Computed values

alpha-Al2O3, Ru_{Al} center, defect charge 0, electron spin 1/2, point symmetry ~C3
functional: HSE
net spin magnetization summed over all Al sites: 0.01 electrons
net spin magnetization summed over all O sites: 0.16 electrons
net spin magnetization summed over all Ru sites: 0.83 electrons

ordered Hf0.5Zr0.5O2 in Pc, Al_{Hf}-H_{i}, spin-1/2 center of approximate C1 symmetry in the -1 charge state, polar o-phase, Hf and Zr ordered on alternate (001) planes
functional: HSE
remark: this charge is never the stable one
net spin magnetization summed over all Al sites: 0.00 electrons
net spin magnetization summed over all H sites: 0.00 electrons
net spin magnetization summed over all Hf sites: 0.10 electrons
net spin magnetization summed over all O sites: 0.29 electrons
net spin magnetization summed over all Zr sites: 0.60 electrons

AlN, Hf_{Al}-Hf_{Al}, q = +1, S = 1/2, approximate Cs symmetry
functional: PBEsol on HSE06 geometries
net spin magnetization summed over all Al sites: 0.17 electrons
net spin magnetization summed over all Hf sites: 0.51 electrons
net spin magnetization summed over all N sites: 0.32 electrons